Calculated properties

| crystal | case | method | remark | quadrupole coupling eQVzz/h of ¹⁴N [MHz] |
|---|---|---|---|---|
| β-Si3N4 | Mg-vacancy pair (Mg_Si–Va_N), charge -2, spin 1/2, on the N site with 3 Si at a mean 1.73 Å, about Cs symmetry, nucleus: N with 2 Si at 1.66 Å and 1 Mg at 2.00 Å, 3.05 Å from the atom with the most spin | r2SCAN on HSE06 geometries | the sign means little, as η is near 1 | -1.49 |